Simulation summary

formula; symmetry; theory; theoretical density [g/cc]; energy relative to competing phases [meV per atom]; atomisation energy per atom [eV atom⁻¹]
triclinic ThPa3NbV4Si3O28; No. 1; r2SCAN; 3.82; 48; 6.69